Formula & Case & Theory & Remark & Oxygen-17 quadrupolar coupling C_Q [MHz] \\
\hline
low-density non-crystalline InGaZnO4 (mass density 4.75 g/cm³) & O atom (bonded to 2 In and 2 Zn; 3.61 Å from the defect) at an O vacancy holding two H (charge +2; as one H on metal and a hydroxyl; the missing O was bonded to 2 In, 1 Ga and 1 Zn; nearest metals Zn at 2.0 Å, Ga at 2.1 Å, In at 2.6 Å, In at 2.7 Å and Ga at 3.3 Å) & LAK on r²SCAN geometries & such values missed their lab check; a learned potential made the glass & 1.87 \\